Relaxed structures from a DFT study of S on C's site next to interstitial C in C (Fd-3m)

They can include metastable forms, forms that only their symmetry keeps from distorting, and reference structures, such as a clean host or a free molecule. Many lattices were held, and may come from another functional. Learned potentials proposed many of the starting structures, and made any amorphous part.

A supercell with the defect (96 C and 1 S atoms, charge +2), relaxed in r2SCAN:
97
Lattice="-7.1196 3.5598 3.5598 -7.1196 -5.3397 1.7799 0 1.7799 8.8994" pbc="T T T"
C -4 -2.223 1.323
C -2.235 -0.436 1.333
C -6.678 -4.89 2.222
C -4.89 -3.115 2.213
C -3.119 -1.333 2.218
C -4.898 0.457 2.219
C -1.353 0.451 2.231
C -7.565 -4.009 3.116
C -5.797 -2.227 3.096
C -7.548 -0.444 3.132
C -4.003 -0.418 3.097
C -5.787 1.341 3.116
C -2.228 1.332 3.128
C -4.976 -1.231 3.932
C -10.234 -3.125 4.018
C -6.684 -3.117 4.007
C -8.449 -1.339 4.009
C -3.126 0.441 4.031
C -6.697 0.468 4.01
C -8.479 2.236 3.991
C -4.903 2.249 3.986
C -11.116 -2.231 4.887
C -7.565 -2.227 4.898
C -9.341 -0.443 4.882
C -5.821 -0.383 4.907
C -2.158 -0.446 4.918
C -7.589 1.355 4.883
C -3.999 1.408 4.868
C -5.796 3.127 4.882
S -4.027 -2.174 4.987
C -8.46 -3.117 5.79
C -10.234 -1.343 5.761
C -6.685 -1.34 5.797
C -8.456 0.448 5.771
C -1.321 0.456 5.803
C -5.011 0.658 5.76
C -6.728 2.277 5.774
C -3.104 2.268 5.772
C -4.061 -1.177 6.398
C -11.125 -0.473 6.639
C -4.076 0.103 6.634
C -7.581 -4.015 6.682
C -5.87 -2.318 6.716
C -9.334 -2.209 6.663
C -7.562 -0.439 6.672
C -9.338 1.333 6.659
C -5.862 1.447 6.673
C -2.192 1.4 6.664
C -7.593 3.128 6.668
C -10.2 0.36 7.487
C -6.668 0.455 7.546
C -6.723 -3.157 7.593
C -4.923 -1.52 7.585
C -12.023 -1.343 7.553
C -8.442 -1.34 7.562
C -3.107 0.584 7.576
C -8.439 2.216 7.559
C -4.919 2.274 7.574
C -6.709 3.99 7.569
C -12.938 -0.491 8.445
C -5.75 -0.448 8.422
C -11.125 -2.208 8.451
C -7.558 -2.226 8.461
C -9.318 -0.472 8.456
C -7.539 1.318 8.454
C -0.448 1.339 8.454
C -4.011 1.404 8.483
C -5.795 3.128 8.466
C -6.639 -1.353 9.332
C -10.231 -1.344 9.348
C -8.377 0.378 9.35
C -4.88 0.45 9.331
C -6.67 2.221 9.347
C -8.443 -3.091 9.353
C -12.129 0.302 9.43
C -9.885 2.074 9.395
C -3.12 2.252 9.364
C -9.336 -2.22 10.244
C -5.769 -2.234 10.228
C -7.515 -0.484 10.225
C -5.777 1.332 10.228
C -7.549 3.112 10.246
C -11.117 -0.492 10.266
C -9.178 1.221 10.288
C -4.003 3.121 10.25
C -8.438 -1.347 11.127
C -10.198 0.398 11.148
C -6.67 0.441 11.114
C -8.416 2.21 11.147
C -6.677 4.001 11.135
C -12.022 -1.348 11.152
C -12.909 -0.46 12.032
C -9.323 -0.472 12.028
C -11.105 1.276 12.04
C -9.367 3.116 11.983
C -12.009 0.417 12.919
C -10.241 2.225 12.89

A supercell with the defect (96 C and 1 S atoms, charge +2), relaxed in HSE06:
97
Lattice="-7.1196 3.5598 3.5598 -7.1196 -5.3397 1.7799 0 1.7799 8.8994" pbc="T T T"
C -4 -2.223 1.324
C -2.235 -0.436 1.333
C -6.678 -4.89 2.221
C -4.89 -3.116 2.212
C -3.119 -1.333 2.218
C -4.898 0.457 2.219
C -1.353 0.451 2.231
C -7.565 -4.009 3.116
C -5.797 -2.227 3.096
C -7.548 -0.444 3.132
C -4.003 -0.418 3.097
C -5.787 1.341 3.116
C -2.229 1.331 3.128
C -4.976 -1.231 3.931
C -10.233 -3.125 4.018
C -6.683 -3.117 4.007
C -8.449 -1.339 4.009
C -3.125 0.44 4.031
C -6.696 0.468 4.01
C -8.478 2.236 3.991
C -4.902 2.248 3.986
C -11.117 -2.231 4.887
C -7.565 -2.227 4.898
C -9.341 -0.443 4.882
C -5.82 -0.384 4.907
C -2.159 -0.446 4.917
C -7.589 1.355 4.883
C -4 1.406 4.87
C -5.796 3.127 4.883
S -4.025 -2.177 4.983
C -8.46 -3.117 5.79
C -10.234 -1.344 5.761
C -6.684 -1.341 5.797
C -8.455 0.448 5.771
C -1.321 0.455 5.802
C -5.014 0.657 5.759
C -6.728 2.277 5.773
C -3.104 2.266 5.773
C -4.061 -1.177 6.394
C -11.126 -0.474 6.638
C -4.078 0.103 6.638
C -7.58 -4.015 6.682
C -5.868 -2.316 6.714
C -9.335 -2.209 6.663
C -7.562 -0.439 6.672
C -9.338 1.333 6.659
C -5.863 1.447 6.673
C -2.193 1.398 6.664
C -7.593 3.128 6.668
C -10.2 0.359 7.485
C -6.668 0.455 7.546
C -6.722 -3.156 7.593
C -4.923 -1.516 7.586
C -12.023 -1.343 7.553
C -8.442 -1.34 7.561
C -3.106 0.583 7.581
C -8.439 2.216 7.559
C -4.919 2.274 7.574
C -6.708 3.99 7.569
C -12.938 -0.491 8.445
C -5.75 -0.447 8.422
C -11.125 -2.209 8.452
C -7.557 -2.226 8.461
C -9.319 -0.472 8.456
C -7.54 1.318 8.455
C -0.448 1.339 8.454
C -4.011 1.404 8.484
C -5.795 3.128 8.466
C -6.639 -1.352 9.331
C -10.231 -1.344 9.348
C -8.378 0.379 9.349
C -4.88 0.451 9.331
C -6.67 2.221 9.347
C -8.443 -3.091 9.353
C -12.127 0.303 9.431
C -9.885 2.073 9.393
C -3.12 2.253 9.365
C -9.336 -2.22 10.244
C -5.77 -2.234 10.227
C -7.516 -0.484 10.225
C -5.777 1.332 10.228
C -7.55 3.112 10.246
C -11.116 -0.491 10.267
C -9.179 1.22 10.29
C -4.003 3.121 10.25
C -8.438 -1.347 11.127
C -10.199 0.399 11.147
C -6.671 0.441 11.114
C -8.417 2.211 11.148
C -6.677 4.001 11.135
C -12.022 -1.348 11.152
C -12.909 -0.46 12.031
C -9.323 -0.472 12.029
C -11.105 1.277 12.04
C -9.367 3.116 11.984
C -12.009 0.418 12.919
C -10.241 2.225 12.89

A supercell with the defect (96 C and 1 S atoms, charge +2), relaxed in PBEsol:
97
Lattice="-7.1196 3.5598 3.5598 -7.1196 -5.3397 1.7799 0 1.7799 8.8994" pbc="T T T"
C -4 -2.223 1.324
C -2.235 -0.436 1.333
C -6.678 -4.89 2.221
C -4.89 -3.115 2.213
C -3.12 -1.333 2.218
C -4.898 0.457 2.219
C -1.354 0.451 2.231
C -7.565 -4.01 3.116
C -5.797 -2.228 3.096
C -7.547 -0.445 3.132
C -4.002 -0.418 3.097
C -5.787 1.34 3.116
C -2.229 1.331 3.128
C -4.98 -1.229 3.928
C -10.233 -3.125 4.018
C -6.684 -3.118 4.006
C -8.449 -1.339 4.009
C -3.125 0.44 4.032
C -6.697 0.468 4.01
C -8.479 2.236 3.991
C -4.903 2.248 3.986
C -11.116 -2.231 4.887
C -7.564 -2.227 4.898
C -9.34 -0.443 4.881
C -5.819 -0.384 4.908
C -2.159 -0.444 4.917
C -7.589 1.355 4.883
C -3.998 1.406 4.869
C -5.796 3.127 4.882
S -4.028 -2.177 4.982
C -8.46 -3.117 5.79
C -10.233 -1.343 5.76
C -6.684 -1.341 5.796
C -8.455 0.448 5.771
C -1.32 0.457 5.803
C -5.014 0.658 5.757
C -6.729 2.278 5.773
C -3.104 2.267 5.773
C -4.062 -1.18 6.402
C -11.126 -0.474 6.638
C -4.075 0.107 6.639
C -7.581 -4.015 6.681
C -5.871 -2.318 6.714
C -9.334 -2.209 6.662
C -7.561 -0.439 6.671
C -9.338 1.334 6.659
C -5.863 1.448 6.674
C -2.19 1.401 6.663
C -7.594 3.128 6.668
C -10.196 0.357 7.484
C -6.668 0.455 7.546
C -6.724 -3.158 7.594
C -4.926 -1.519 7.587
C -12.023 -1.343 7.552
C -8.441 -1.34 7.561
C -3.102 0.584 7.58
C -8.44 2.216 7.559
C -4.919 2.273 7.574
C -6.71 3.989 7.569
C -12.939 -0.492 8.444
C -5.75 -0.447 8.421
C -11.125 -2.209 8.451
C -7.557 -2.225 8.461
C -9.318 -0.472 8.457
C -7.54 1.318 8.455
C -0.447 1.34 8.454
C -4.012 1.404 8.483
C -5.796 3.128 8.466
C -6.638 -1.352 9.331
C -10.231 -1.344 9.347
C -8.377 0.378 9.349
C -4.88 0.45 9.33
C -6.671 2.221 9.347
C -8.442 -3.09 9.354
C -12.132 0.299 9.432
C -9.879 2.079 9.397
C -3.12 2.253 9.365
C -9.336 -2.22 10.244
C -5.769 -2.234 10.228
C -7.515 -0.485 10.225
C -5.777 1.332 10.227
C -7.55 3.112 10.246
C -11.116 -0.491 10.266
C -9.177 1.218 10.292
C -4.003 3.121 10.25
C -8.438 -1.347 11.127
C -10.199 0.399 11.147
C -6.671 0.441 11.114
C -8.416 2.211 11.149
C -6.677 4.001 11.135
C -12.023 -1.348 11.152
C -12.91 -0.46 12.032
C -9.322 -0.472 12.029
C -11.104 1.276 12.041
C -9.367 3.117 11.983
C -12.01 0.417 12.919
C -10.241 2.225 12.89

A supercell with the defect (96 C and 1 S atoms, charge +2), relaxed in RPBE:
97
Lattice="-7.1196 3.5598 3.5598 -7.1196 -5.3397 1.7799 0 1.7799 8.8994" pbc="T T T"
C -4 -2.223 1.324
C -2.234 -0.436 1.333
C -6.678 -4.89 2.221
C -4.89 -3.115 2.213
C -3.119 -1.333 2.218
C -4.898 0.457 2.219
C -1.354 0.451 2.23
C -7.565 -4.009 3.116
C -5.797 -2.228 3.096
C -7.547 -0.445 3.132
C -4.002 -0.418 3.096
C -5.787 1.34 3.116
C -2.229 1.331 3.128
C -4.979 -1.23 3.928
C -10.233 -3.125 4.018
C -6.684 -3.118 4.006
C -8.448 -1.339 4.009
C -3.125 0.44 4.032
C -6.697 0.468 4.01
C -8.478 2.236 3.991
C -4.903 2.248 3.985
C -11.116 -2.231 4.887
C -7.564 -2.227 4.898
C -9.34 -0.443 4.881
C -5.819 -0.384 4.908
C -2.159 -0.444 4.916
C -7.589 1.355 4.883
C -3.998 1.407 4.868
C -5.796 3.127 4.882
S -4.028 -2.177 4.982
C -8.46 -3.117 5.79
C -10.233 -1.343 5.76
C -6.684 -1.341 5.796
C -8.455 0.448 5.771
C -1.321 0.457 5.803
C -5.013 0.658 5.756
C -6.729 2.277 5.773
C -3.104 2.267 5.773
C -4.064 -1.18 6.401
C -11.126 -0.474 6.639
C -4.075 0.107 6.638
C -7.581 -4.015 6.681
C -5.871 -2.317 6.714
C -9.334 -2.209 6.662
C -7.561 -0.439 6.671
C -9.337 1.334 6.659
C -5.863 1.448 6.674
C -2.19 1.4 6.664
C -7.594 3.128 6.668
C -10.197 0.358 7.484
C -6.667 0.455 7.546
C -6.724 -3.158 7.594
C -4.926 -1.519 7.589
C -12.023 -1.343 7.552
C -8.441 -1.34 7.561
C -3.102 0.583 7.58
C -8.44 2.216 7.559
C -4.918 2.273 7.574
C -6.71 3.989 7.569
C -12.939 -0.492 8.444
C -5.75 -0.447 8.422
C -11.125 -2.209 8.451
C -7.557 -2.225 8.461
C -9.318 -0.472 8.457
C -7.54 1.318 8.454
C -0.448 1.34 8.454
C -4.012 1.404 8.484
C -5.796 3.128 8.466
C -6.638 -1.352 9.331
C -10.231 -1.344 9.347
C -8.377 0.378 9.349
C -4.88 0.45 9.33
C -6.671 2.221 9.347
C -8.442 -3.09 9.354
C -12.132 0.299 9.432
C -9.88 2.079 9.396
C -3.12 2.253 9.365
C -9.336 -2.22 10.244
C -5.77 -2.234 10.228
C -7.515 -0.484 10.225
C -5.777 1.332 10.228
C -7.55 3.112 10.246
C -11.116 -0.491 10.266
C -9.178 1.219 10.292
C -4.003 3.121 10.25
C -8.438 -1.347 11.127
C -10.199 0.399 11.147
C -6.671 0.441 11.114
C -8.416 2.212 11.149
C -6.677 4.001 11.135
C -12.023 -1.348 11.152
C -12.91 -0.46 12.032
C -9.322 -0.472 12.029
C -11.104 1.277 12.041
C -9.366 3.117 11.984
C -12.01 0.417 12.919
C -10.241 2.225 12.89
